hexagonal AlFe₂Y (P6₃/mmc, no. 194) by DFT-r2SCAN → magnetic moment per atom 0.00 μB per atom
D03 triiron aluminide by DFT-r2SCAN → magnetic moment per atom 1.86 μB per atom [experiment: saturation moment per atom 1.3 μB]
orthorhombic PtGeSe (Pca2₁, no. 29) by DFT-HSE06 → magnetic moment per atom 0.00 μB per atom
rhombohedral Sb₈Te₃ (R3̄m, no. 166) by rev-vdW-DF2 → magnetic moment per atom 0.00 μB per atom
monoclinic AlPSe₂S₂ (C2, no. 5) by DFT-HSE06 → magnetic moment per atom 0.00 μB per atom
trigonal NaSbTeO₆ (P3̄1c, no. 163) by DFT-r2SCAN → magnetic moment per atom 0.00 μB per atom
Sr2Mn2O5 (Pbam) by DFT-HSE06 → magnetic moment per atom 0.00 μB per atom
orthorhombic CoLaC₂ (Amm2, no. 38) by DFT-r2SCAN → magnetic moment per atom 0.00 μB per atom